DFT results

Q: What does PET-MAD-S 1.6 (machine-learned potential) give for Pb2Sn3HgTe6 in C2/m?
A: The mean atomic volume is 33 A^3/atom.

Task: estimate the mBEEF result for indium monosulfide in Pnnm (+1.5% shear strain between [010] and [001]).
Answer: effective mass of electrons 0.41 m_0
In the lab, unstrained InS (orthorhombic, Pnnm) shows an electron mass of 0.4 m_e.